First-principles data

| Crystal | System | Method | Result |
|---|---|---|---|
| Si(111) with H termination away from the reaction site | reaction BH3(g) → BH2* + H* (dissociative adsorption) at two neighbouring top atoms (bare Si and bare Si), 1.15 nm² surface cell | r2SCAN+rVV10 | ΔE$_{ZPE}$ of adsorption, prior to reaction 0.05 eV; zero-point correction to ΔE$_{rxn}$, from the separated reactants to the product 0.06 eV |
| hydroxylated α-quartz SiO$_{2}$(0001) surface with a geminal silanol density of 9.7 OH/nm² | etch step (*O)2SiF(OH) + HCl(g) → (*O)SiClF(OH) + *OH (HCl breaking the Si-O back bond), 1.44 nm² surface cell | r2SCAN+rVV10 | zero-point vibrational energy correction to the adsorption energy before reaction 0.06 eV; change in zero-point energy from the separated reactants to the product 0.13 eV |